With r2SCAN meta-GGA, we obtain for LaBi [P4/mmm] (at 3 GPa) a volumetric strain of -4.824 %. With HISS, we obtain for Re4Fe2CoNi3 [P4mm] a magnetic moment of 0.81 μB/atom. With r2SCAN meta-GGA, we obtain for CdMnTe2 [Cm] ((001) in-plane biaxial strain of +2%) an average electron effective mass of 0.16 m0. Calculations on Ag7In [Fm-3m] with PET-OMat-S (machine-learned potential) yield a bulk modulus B0 of 84 GPa. Calculations on K2CdSiTe4 [Fmm2] with PET-MAD-S 1.6 (machine-learned potential) yield a bulk modulus B0 of 19 GPa. With N12-SX, we obtain for TaVSi2As2 [P4mm] ((110) in-plane biaxial strain of +3.6%) a DOS near EF (about ±0.2 eV) of 0.139 states/eV per atom. Calculations on Mn4CoAl5 [P4/mmm] with PET-OMat-S (machine-learned potential) (remark: without LO-TO splitting) yield a highest Γ-point phonon frequency of 365 cm⁻¹. With DFT-LDA, we obtain for Pu2Pt2Ga [P4/mbm] (remark: not the ground state) a DOS near EF (about ±0.2 eV) of 3.004 states/eV per atom, a DOS spin polarization near EF of 80.12 % and a maximum local spin moment of 4.536 μ_B. With HSE06 hybrid DFT, we obtain for MnRu5Sn6 [C2/m] a magnetic moment of 0.59 μB/atom. Calculations on SrY2S3 [Immm] with r2SCAN-L yield a mean atomic volume of 22.6 Å³/atom. With DFT (PBEsol), we obtain for Ba2Cu2BiAs [Pmma] a mean atomic volume of 27.2 Å³/atom. With r2SCAN meta-GGA, we obtain for Y3CoGaS7 [P6_3] (in the ferromagnetic phase) a magnetic moment of 0.25 μB/atom.